According to DD-PBE0 on HSE06 geometries, a C–Hf defect pair (C_N–Hf_Al) in wurtzite AlN [P6_3mc] (charge -1, spin 1/2, about Cs symmetry, nucleus: N with 4 Al at 1.85 to 1.91 Å, 3.6 Å from the atom with the most spin) has an isotropic ¹⁴N hyperfine coupling a of 39.2 MHz, an axial ¹⁴N hyperfine coupling b (A∥ = a + 2b) of 2.37 MHz, a quadrupole coupling eQVzz/h of ¹⁴N of -0.25 MHz and a net spin on the atom (in its Voronoi cell) of 0.068 electrons.
At the DD-PBE0 on HSE06 geometries level, the Pt interstitial (Pt_i) in wurtzite GaN [P6_3mc] (charge +1, spin 1/2, about C1 symmetry, nucleus: N with 3 Ga at 1.90 to 2.10 Å and 1 Pt at 1.95 Å, 1.95 Å from the atom with the most spin) shows an isotropic ¹⁴N hyperfine coupling a of 11.7 MHz, an axial ¹⁴N hyperfine coupling b (A∥ = a + 2b) of 15.8 MHz, a quadrupole coupling eQVzz/h of ¹⁴N of -1.54 MHz and a net spin on the atom (in its Voronoi cell) of 0.309 electrons.